Calculated properties

crystal & space group & case & method & remark & result & measured \\
\hline
delafossite YCuO$_{2}$ & R$\bar{3}$m, no. 166 & lead atom occupying an yttrium lattice site, 1 out of 7 & DD-r2SCANH & - & theoretical largest energy gap near the Fermi level 3.344 eV; theoretical energy of the lowest unoccupied state relative to the highest occupied state 1.243 eV; total magnetic moment per cell 1 μB; maximum spin magnetic moment on a single atom 0.180 μB & undoped YCuO2 (phase not stated): optical gap = 3.5 eV \\
TiMo2Al & F-43m & (110) surface, 8.8 Å film & vdW-DF-cx & doubtful: it includes the strain energy of another functional's geometry & surface energy σ 2.50 J m⁻² & - \\
cubic Al2 C1 Ti6 (111) & Fm$\bar{3}$m, no. 225 & 18.9 Å thin film & HSE06 hybrid DFT & doubtful & workfunction 4.23 eV & - \\
chalcopyrite CdSnAs2 & I-42d & Ru substituting for Cd, 1 in 8 & MACE-MPA-0 (machine-learned potential) & - & energy of substitution 1.25 eV & - \\
Ti3Ru2Cu & P4/mmm & neutral Ti-on-Ru antisite, 24-atom cell & DFT-LDA & - & average DOS within approximately ±0.4 eV of the Fermi level 0.911 states/eV per atom & - \\
orthorhombic Cu6 In1 Si1 & Pmm2, no. 25 & neutral copper-on-silicon antisite defect, 32-atom supercell, elemental reference states & DFT (PBEsol) & - & formation enthalpy 0.54 eV & - \\
monoclinic ordered In$_{0.5}$Ga$_{0.5}$Bi (110) & C2/m, no. 12 & 12.8 Å thin film & mBEEF & doubtful: it includes the strain energy of another functional's geometry & surface energy σ 0.37 J m⁻² & - \\
Mg1 Ni5 & - & (010) film, t ≈ 11 Å, outermost Ni atoms replaced with Pd & DFT (PBEsol) & - & ⟨d$_{NN}$⟩ 2.477 Å; thickness d from the bottommost to the topmost atom 9.396 Å; first-neighbor distance from a substitutional site to the film's host atoms 2.620 Å & - \\
rhombohedral Al3 Cu1 Ir2 Ru2 & R$\bar{3}$m, no. 166 & - & HSE06 hybrid DFT & doubtful: it includes the strain energy of another functional's geometry & enthalpy of formation -0.68 eV atom⁻¹ & - \\
orthorhombic Al1 Pt5 (010) & Cmmm, no. 65 & 17.5 Å thin film & r2SCAN+SOC & - & surface energy σ 1.85 J m⁻² & - \\
tetragonal Ru2 Y3 Zn1 & P4/mmm, no. 123 & - & BEEF-vdW & - & average DOS within approximately ±0.2 eV of the Fermi level 0.646 states/eV per atom & - \\
hexagonal As2 Cu1 Hf6 (10$\bar{1}$0) & P$\bar{6}$2m, no. 189 & 19.0 Å thin film & r2SCAN+SOC & - & average DOS within approximately ±0.2 eV of the Fermi level 0.757 states/eV per atom & - \\